First-principles data

Compound  Symmetry  Case  Functional  Remark  Result
(010)-oriented ordered NbAs₀.₅P₀.₅ surface  Pc, monoclinic  14.3 Å thick film  PBEsol  -  E_vac − E_VBM 4.10 eV
O8 Sc1 Ta2 Y1  P2, monoclinic  -  r2SCAN  doubtful: it includes the strain energy of another functional's geometry  formation energy from the elements -3.53 eV atom⁻¹